We ran r²SCAN on an In atom (bonded to 5 O and 1 H; to 5 O without the defect; 1.90 Å from the defect) at an O vacancy holding one H (charge +1; as H on metal; the missing O was bonded to 4 In; nearest metals In at 1.9 Å, In at 2.2 Å, In at 2.2 Å, In at 2.7 Å and In at 3.4 Å) in amorphous In2O3 (remark: not checked against measurements; a learned potential made the glass; without the cell's charged background, about 0.2 eV higher per unit of positive charge; with the core hole its sign may differ) and found that its initial-state contribution to the In 1s binding energy shift from the average over In atoms in the defect-free film is 0.45 eV and its initial-state In 1s core-level binding energy shift relative to the same atom in the defect-free structure is 0.19 eV.
When an In atom (bonded to 6 O; 3.54 Å from the defect) at an O vacancy holding one H (charge -1; as H on metal; the missing O was bonded to 1 In, 1 Ga and 1 Zn; nearest metals In at 1.9 Å, Ga at 2.0 Å, Zn at 2.4 Å, In at 2.5 Å and Ga at 3.0 Å) in In-Ga-Zn oxide (amorphous, 3:2:1 metal atomic ratio) is calculated with r²SCAN (remark: not checked against measurements; a learned potential made the glass; it may ionize in a larger cell; metals trap two of the electrons, and in HSE06 such forms are almost never as stable as charge +1; includes a lasting rearrangement of the glass; without the cell's charged background, about 0.2 eV higher per unit of positive charge; with the core hole its sign may differ), the initial-state contribution to the In 1s binding energy shift from the average over In atoms in the defect-free film is -0.10 eV and the initial-state In 1s core-level binding energy shift relative to the same atom in the defect-free structure is -0.12 eV.